We ran r2SCAN+U on monoclinic NiCo(TeO₃)₂ [C2] and found that its c_v at 298 K is 0.417 kJ/(kg K).